Calculated properties

crystal; symmetry; case; method; remark; theoretical direct gap Eg,dir [eV]; expt.
WMoSi4; P2; biaxially strained by +1.6% in the (010) plane; MS2; doubtful: the gap is so narrow that the bands may be crossed or inverted; 0.694; -
chalcopyrite ZnSiAs2; -; -; PBE0@PBE; -; 2.367; smallest direct gap = 2.13 eV (300 K, A transition, electroreflectance)
Sr2CP2Cl2; C2/m; -1% biaxial strain in the (001) plane; PBE0@PBE; -; 3.058; -
Al4P3As; Amm2; fixed Ga4P3As cell; DFT-LDA; -; 1.272; -